| Crystal | Space group | System | Theory | Remark | Result |
|---|---|---|---|---|---|
| Co1 Mn1 Zn4 | P4/mmm, no. 123 | -3% axial strain in the [100] direction | PBEsol | - | lowest optical phonon frequency at Γ (imaginary shown as negative) 82.12 cm^-1 |
| Al1 Ga3 N1 P3 | Pmm2, no. 25 | - | PBEsol | - | lowest optical phonon frequency at Γ (imaginary shown as negative) 81.74 cm^-1 |
| Al2 As1 P1 Se8 | P1, no. 1 | at the lattice parameters of Sc2AsPSe8 | r2SCAN+D3(BJ) | - | lowest optical phonon frequency at Γ (imaginary shown as negative) 35.03 cm^-1 |
| Cu2 Mn1 Se3 Sn1 Te1 | Cm, no. 8 | - | SevenNet-0 (machine-learned potential) | - | lowest optical phonon frequency at Γ (imaginary shown as negative) 42.52 cm^-1 |
| Ag2 B1 In1 S4 | I-4, no. 82 | under biaxial strain of +2% in the (001) plane | r²SCAN | - | lowest optical phonon frequency at Γ (imaginary shown as negative) 26.96 cm^-1; ε∞ (isotropic average) 6.786; zero-frequency electronic refractive index (directional average) 2.605 |
| In2Al5As6Sb | R3m | -2.25% biaxial strain in the (0001) plane, other dimensions held | r²SCAN | - | lowest optical phonon frequency at Γ (imaginary shown as negative) 26.52 cm^-1 |
| Co1 Ir1 Ni2 Si2 | P4mm, no. 99 | at the lattice parameters of IrPdNi2Si2 | r²SCAN | doubtful: the run may have ended in a false, metastable or unconverged electronic or spin state | lowest optical phonon frequency at Γ (imaginary shown as negative) -483.9 cm^-1 |
| Pt1 Ta1 | Pmma, no. 51 | - | PBEsol | - | lowest optical phonon frequency at Γ (imaginary shown as negative) 68.15 cm^-1 |